First-principles data

- Cu7GaAl6O14 (C2/m), N on O's site: the study of a defect (r2SCAN, along one configuration coordinate) defect electron-phonon coupling strength (Huang-Rhys S) 2.4, room-temperature spectral width of the acceptor emission 0.32 eV
- KNa2SbSe3 (P213): DFT-HSE06 calculated min. direct gap 3.14 eV, calculated electronic band gap E<sub>g</sub> with SOC included 2.95 eV